Calculated properties

With r2SCAN meta-GGA, we obtain for Ti3SnN (Cmcm) an E_f of -1.1 eV atom⁻¹. Calculations on Ti2In2N (P-3m1) with r²SCAN+rVV10 yield an E_f of -0.9 eV atom⁻¹. Calculations on K₂PdS₂ (Immm, orthorhombic) with r2SCAN meta-GGA yield an E_f of -1.1 eV atom⁻¹. With r2SCAN meta-GGA, we obtain for Li2Au4In3 (C2/m) an E_f of -0.4 eV atom⁻¹. With r²SCAN+U, we obtain for AlVW2O8 (P2/c) an E_f of -2.5 eV atom⁻¹. Calculations on KSnO₂ (P-1, triclinic) with r2SCAN meta-GGA yield an E_f of -1.7 eV atom⁻¹. With r²SCAN+U, we obtain for K₂Zn₂Mo₃O₁₂ (P2₁/c, monoclinic) an E_f of -2.0 eV atom⁻¹. With HSE06 hybrid DFT, we obtain for CdZn₃S₄ (I-42m, tetragonal) an E_f of -0.9 eV atom⁻¹.